Simulation summary

Task: estimate the DFT (LDA) result for the (001) facet of AlWO4 (P2_1/c, no. 14) (10.0 Å film).
Answer: DOS within ~0.2 eV of EF 0.445 states/eV per atom